compound; case; functional; remark; result
(101) surface of α-cristobalite SiO₂ with 4.9 Q³ silanols/nm²; "band of the Si-O stretch of O bonded to Si and Zr (mixed with the Zr-O stretch of O bonded to Si and Zr; one mode per cell) at the reacting site after the step Zr-O-H* + HfCl4 → Zr-O-HfCl3* + HCl (earlier: ZrCl4 binds at O-H and loses Cl as HCl, then H2O replaces the grafted group's Cl with OH, releasing HCl (three times)), 1.6 nm² cell"; rev-vdW-DF2; "such values missed their lab check in r2SCAN+rVV10; the product may have lower forms"; harmonic wavenumber 984 cm⁻¹
β-Si₃N₄(0001) surface terminated with 6.0 NH₂ and 6.0 NH per nm²; "band of the scissor of NH2 bonded to Hf (mixed with the scissor of NH2 bonded to Hf and Si; 3 modes per cell) at the reacting site before the step N-H* + N-Hf(NH2)3* → (N)2Hf(NH2)2* + NH3 (earlier: HfCl4 binds at N-H and loses Cl as HCl, then NH3 replaces the grafted group's Cl with NH2, releasing HCl (three times)), 1.5 nm² cell"; rev-vdW-DF2; such values missed their lab check in r2SCAN+rVV10; ω_harm (intensity-weighted mean) 1503 cm⁻¹
amorphous HfO₂ with a surface OH density of 6.7 nm⁻²; band of the O-H stretch of OH bonded to two Hf (2 modes per cell) at the reacting site before the step O-H* + MoO2Cl2 → O-MoO2Cl* + HCl, 1.2 nm² cell; rev-vdW-DF2; "such values missed their lab check in r2SCAN+rVV10; one small patch, and a learned potential made the glass"; ω_harm (intensity-weighted mean) 3686 cm⁻¹
otherwise H-covered Si(110); "band of the rock of CH3 bonded to Si (mixed with the rock of CH3 bonded to Ga; 2 modes per cell) at the reacting site after the step Ga(CH3)3(g) → Ga(CH3)2* + CH3* (at two bonded surface atoms (bare Si and bare Si)), 1.3 nm² cell"; DFT-PBEsol; the product may have lower forms; ω_harm (intensity-weighted mean) 751 cm⁻¹
Ru(0001), with a quarter layer of O in hcp hollows (2×2); "band of the antisymmetric deformation of CH3 bonded to N (mixed with the umbrella of CH3 bonded to N; the higher in wavenumber of 2 such; 15 modes per cell) at the reacting site after the step Ti(NMe2)4 → Ti(NMe2)3* + NMe2*, 1.0 nm² cell"; DFT-PBEsol; "such values missed their lab check in r2SCAN+rVV10; the product may have lower forms"; ω_harm (intensity-weighted mean) 1409 cm⁻¹
4H-SiC; pair made of Ga at the Si position and B at the Si position, 4H polytype, charge -1, C1 symmetry, local vibrational mode: the 2nd highest of 3, in a phonon gap; RPBE at r2SCAN's lattice; its lab check passed, but had no case like this; vibrational wavenumber in the harmonic approximation using a cell with 96 sites and a single k point 700 cm⁻¹
uncovered (110) face of molybdenum; "band of the in-plane vibration of H bonded to three Mo (mixed with the up-and-down vibration of H bonded to three Mo; 2 modes per cell) at the reacting site after the step OMe* → H2C=O* + H* (earlier: OMe is adsorbed alone), 1.1 nm² cell"; rev-vdW-DF2; "such values missed their lab check in r2SCAN+rVV10; the product may have lower forms"; ω_harm (intensity-weighted mean) 797 cm⁻¹
uncovered (111) face of rhodium; "band of the skeletal bend at N bonded to two C and two Rh (mixed with the symmetric Rh-N stretch of N bonded to two C and two Rh; rock of CH3 bonded to N; the higher in wavenumber of 2 such; one mode per cell) at the reacting site before the step NMe2* + H* → HNMe2 (earlier: HNMe2 dissociates at a bond to H), 1.0 nm² cell"; r2SCAN+rVV10; such values missed their lab check in r2SCAN+rVV10; "harmonic wavenumber 518 cm⁻¹; harmonic frequency of the deuterated isotopologue (D replacing H) 443 cm⁻¹"